Computed values

We ran GGA-PBEsol on tetragonal NiIr (space group P4/mmm, #123) (remark: doubtful: the cell and its end members may not have kept one structure) and found that its enthalpy of mixing ΔH_mix with respect to pure Fm-3m iridium and Fm-3m nickel is 43.45 meV atom⁻¹.